DFT results

At the G0W0+BSE level, hexagonal strontium nickelate (#194) (at 3 GPa) (remark: doubtful: the differences between the cells may be largely numerical noise or rounding) shows a lowest dipole-allowed exciton energy of 3.474 eV and an optical absorption threshold at 10 per micron of 3.268 eV.
According to HSE06+BSE, SiCl₃ (#148) (-0.8% biaxial strain in the (0001) plane) has a lowest dipole-allowed exciton energy of 4.542 eV and a n_BSE(589 nm) of 1.741.